Computed values

| crystal | space group | theory | reflectance (450 nm) [%] | reflectance (550 nm) [%] | reflectance (633 nm) [%] | reflectance (650 nm) [%] |
|---|---|---|---|---|---|---|
| Th₂Rh₆B | Fm-3m, cubic | r2SCAN | 47 | 41 | 47 | 46 |